Compound & Symmetry & Theory & Remark & Result \\
\hline
FeRu$_3$Si$_2$ & P4/mmm & DFT-r2SCAN & - & minimum Ru–Si interatomic distance 2.48 Å; minimum Fe–Ru interatomic distance 2.60 Å \\
Rb3CoO2 & Pnma & DFT-r2SCAN & - & elastic tensor component C$_{11}$ 40.0 GPa; elastic tensor component C$_{12}$ 20.2 GPa; elastic tensor component C$_{13}$ 20.4 GPa; elastic tensor component C$_{22}$ 33.8 GPa; elastic tensor component C$_{23}$ 19.8 GPa; elastic tensor component C$_{33}$ 35.3 GPa \\
Y$_6$Pt$_{13}$Ga$_4$ & Im-3m & DFT-r2SCAN & metallic, and in good metals electrons carry most of the heat & bulk modulus divided by modulus of rigidity 2.69; P-wave velocity V$_P$ 4.28 km s⁻¹; speed of sound (transverse waves) 2.13 km s⁻¹; average elastic wave velocity v$_m$ 2.39 km s⁻¹; θ$_D$ 269 K; theoretical minimum κ$_L$ 0.68 W/mK \\
MgAuZn$_4$ & F-43m & DFT-r2SCAN & - & Drude plasma energy ħΩ_p 5.74 eV; v$_F$,rms 7.07 ×10⁵ m/s; ρ$_{0λ}$ product 12.0 ×10⁻¹⁶ Ω m² \\
FeMoSbO$_6$ & P4$_2$nm & r2SCAN+U & - & EFG tensor eigenvalue V$_{zz}$ for Fe 15.5 ×10²¹ V/m²; Fe-site field-gradient asymmetry parameter 0.11; EFG tensor eigenvalue V$_{zz}$ for Mo -7.15 ×10²¹ V/m²; Mo-site field-gradient asymmetry parameter 0.75; magnitude of C$_Q$(Mo) 3.80 MHz; highest ν$_{NQR}$(Mo) 1.05 MHz \\
TlCaFe$_2$Br$_8$ & P1 & r2SCAN+U+rVV10 & - & enthalpy of formation -1.10 eV/atom \\
ordered Hf$_{0.6}$Zr$_{0.4}$ & Cmcm & DFT-r2SCAN & - & average Hf Bader charge -0.28 e; average Zr Bader charge 0.42 e \\
Na$_4$Mg(SCN)$_6$ & P-31c & DFT-r2SCAN & - & minimum C–N interatomic distance 1.17 Å; minimum C–S interatomic distance 1.63 Å; minimum Mg–N interatomic distance 2.15 Å; minimum Na–N interatomic distance 2.50 Å; minimum Na–S interatomic distance 2.98 Å \\